{"formula": "a free-standing (011) film of 8 cation layers cut from polar orthorhombic (Pca21) Hf0.5Zr0.5O2", "case": "polar axis c, Hf and Zr in alternate planes, 1×2 cell, with 1 × (OH⁻ added on the positive face and H⁺ added on the negative face) per 75 Å² cell", "xc": "r²SCAN+rVV10", "remark": "the same calculation in HSE06 missed its lab check; sensitive to the arrangement of H; the k-mesh can miss a band edge", "ionisation potential from the bulk valence band maximum at the positively polarised face [eV]": 6.61, "E_vac − E_VBM(bulk) at the negative polar surface [eV]": 7.25}
{"formula": "a free-standing (001) film of 6 cation layers cut from polar orthorhombic (Pca21) HfO2", "case": "polar axis c, 1×2 cell, with 2 × (OH⁻ added on the positive face and H⁺ added on the negative face) per 52 Å² cell", "xc": "one-shot HSE06 on r²SCAN+rVV10 orbitals and geometries", "remark": "this method missed its lab check; sensitive to the arrangement of H; the k-mesh can miss a band edge", "ionisation potential from the bulk valence band maximum at the positively polarised face [eV]": 7.63, "E_vac − E_VBM(bulk) at the negative polar surface [eV]": 6.55}
{"formula": "free-standing ZrO2(111) (cubic P-43m parent phase, thickness of 5 cation layers)", "case": "NH substituted for O on both faces, 2 per face per 45 Å² cell", "xc": "r²SCAN+rVV10", "remark": "not checked against measurements; the film left that phase as it relaxed, and what it became depends on the search; sensitive to the arrangement of H; the k-mesh can miss a band edge", "mean IE of the two faces [eV]": 5.52, "χ (mean of both faces) [eV]": 2.04, "calculated bandgap (counting any surface states) [eV]": 3.5}